DFT results

At the strained cells' levels (r²SCAN, without spin-orbit coupling) level, Sn2SeS (#11) (temperature: 600, bands: hse06, carriers: holes, doping: 19) shows a hole deformation potential Ξ_h of 3.9 eV.